{"formula": "RbLaSiS4", "sg": "Pnma", "xc": "hybrid DFT (HSE06)", "theoretical band gap [eV]": 3.68}
{"formula": "KNbB2O6", "sg": "Pmn21", "xc": "hybrid DFT (HSE06)", "theoretical band gap [eV]": 4.92}
{"formula": "MgCrO(PO4)", "sg": "C2/c", "xc": "hybrid DFT (HSE06)", "theoretical band gap [eV]": 4.01}
{"formula": "Lu2ZrO5", "sg": "Cmcm", "xc": "GW (G0W0@r2SCAN)", "theoretical band gap [eV]": 6.23}
{"formula": "RaSr2(PO4)2", "sg": "R-3m", "xc": "hybrid DFT (HSE06)", "theoretical band gap [eV]": 7.01}
{"formula": "K2Tl3GaBr6", "sg": "C2/m", "xc": "hybrid DFT (HSE06)", "theoretical band gap [eV]": 3.09}
{"formula": "Na3Sc3PaSe8", "sg": "R-3m", "xc": "hybrid DFT (HSE06)", "theoretical band gap [eV]": 1.61}
{"formula": "Ca2BiIrO6", "sg": "P21/c", "xc": "DFT (r2SCAN)", "theoretical band gap [eV]": 0.00}
{"formula": "Mg3NiRh2In3", "sg": "P-62m", "xc": "DFT (r2SCAN)", "theoretical band gap [eV]": 0.00}
{"formula": "Eu2NbVO6", "sg": "P21/c", "xc": "hybrid DFT (HSE06)", "theoretical band gap [eV]": 0.60}
{"formula": "Y6NiSe5", "sg": "C2/m", "xc": "hybrid DFT (HSE06)", "theoretical band gap [eV]": 0.00}
{"formula": "AgHf2(PO4)3", "sg": "R-3c", "xc": "hybrid DFT (HSE06)", "theoretical band gap [eV]": 5.77}
{"formula": "C8H22I6N2Pb", "sg": "P21/c", "xc": "hybrid DFT (HSE06)", "theoretical band gap [eV]": 2.80}
{"formula": "RbPu2F7", "sg": "Cmmm", "xc": "r2SCAN+U", "theoretical band gap [eV]": 2.15}
{"formula": "BiInTe2", "sg": "R3m", "xc": "hybrid DFT (HSE06)", "theoretical band gap [eV]": 0.15}
{"formula": "ordered Rb0.5Na0.5YCl4", "sg": "P2/m", "xc": "hybrid DFT (HSE06)", "theoretical band gap [eV]": 5.54}
{"formula": "KTlSnSe2", "sg": "C2/m", "xc": "hybrid DFT (HSE06)", "theoretical band gap [eV]": 1.37}
{"formula": "ZnUO4", "sg": "Cmmm", "xc": "hybrid DFT (HSE06)", "theoretical band gap [eV]": 3.68}
{"formula": "La3MnS6", "sg": "Cmc21", "xc": "hybrid DFT (HSE06)", "theoretical band gap [eV]": 0.62}
{"formula": "Co9Se8", "sg": "Fm-3m", "xc": "hybrid DFT (HSE06)", "theoretical band gap [eV]": 0.25}
{"formula": "BaSn2Bi", "sg": "Cmcm", "xc": "r2SCAN+rVV10", "theoretical band gap [eV]": 0.00}
{"formula": "Cs3CdI5", "sg": "Pnma", "xc": "hybrid DFT (HSE06)", "theoretical band gap [eV]": 3.90}
{"formula": "GdTa3O9", "sg": "Pnma", "xc": "hybrid DFT (HSE06)", "theoretical band gap [eV]": 4.32}
{"formula": "La4MnOSe6", "sg": "P63mc", "xc": "hybrid DFT (HSE06)", "theoretical band gap [eV]": 2.78}